First-principles data

* orthorhombic Ni2CoSi6 (Immm): DFT-LDA lattice parameter along the a axis 3.760 angstrom, lattice parameter b 5.322 angstrom, lattice constant c 11.26 angstrom, ρ 5.084 g/cm3, mean NN distance 2.290 angstrom, shortest interatomic distance 2.283 angstrom
* tetragonal ordered CdTe0.5Se0.5 (P-4m2), Cd-site vanadium, on 1 of 16 sublattice sites: r²SCAN lattice parameter along the a axis 4.498 angstrom, lattice constant c 6.261 angstrom, mean distance between the dopant and its 4 nearest neighbours 2.649 angstrom, relative change in mean atomic volume -0.881 %
* monoclinic ordered W0.5Mo0.5S1.5Se0.5 (Cm): r2SCAN+D3(BJ) lattice parameter along the a axis 12.67 angstrom, lattice parameter b 3.203 angstrom, lattice constant c 5.546 angstrom, ρ 6.781 g/cm3, mean NN distance 2.421 angstrom, angle β between the conventional lattice vectors a and c 98.21 °
* trigonal TiSiC2 (P3m1): GGA-PBEsol lattice parameter along the a axis 3.205 angstrom, lattice constant c 20.82 angstrom
* GeSi9C2 (Cm), In substituting for Si (site 4 of 9), 1 in 18: r²SCAN lattice parameter along the a axis 19.18 angstrom, lattice parameter b 3.563 angstrom, lattice constant c 6.315 angstrom, average nearest-neighbor distance at the doped site 2.175 angstrom, relative change in mean atomic volume 2.204 %
* tetragonal AgPdRb2F6 (I4/mmm): GGA-PBEsol lattice parameter along the a axis 6.112 angstrom, lattice constant c 8.672 angstrom, ρ 5.118 g/cm3, mean NN distance 2.269 angstrom, shortest interatomic distance 2.019 angstrom
* orthorhombic ZnLiSb (Cmc21): GGA-PBEsol lattice parameter along the a axis 4.394 angstrom, lattice parameter b 7.621 angstrom, lattice constant c 7.103 angstrom
* CdZn3S2Se2 (Cmm2): GGA-PBEsol lattice parameter along the a axis 7.915 angstrom, lattice parameter b 7.961 angstrom, lattice constant c 5.613 angstrom, ρ 4.983 g/cm3, mean NN distance 2.390 angstrom, average bond length from Zn to its 4 closest atoms 2.395 angstrom